harmonic transition-state theory on r2SCAN+rVV10//rev-vdW-DF2 gives the reaction CH2CC* + O* → CHCC* + OH* on Ru(0001) (remark: the same calculation in rev-vdW-DF2 missed its lab check on barriers) a log10(kf/s⁻¹) at 200 °C, per site at unit coverages of -5.6, a log10(kf/s⁻¹) at 300 °C, per site at unit coverages of -2.3, a log10(kf/s⁻¹) at 400 °C, per site at unit coverages of 0.0 and a lg(k_rev/s⁻¹) at 300 °C, site-normalised, unit coverages of 3.4.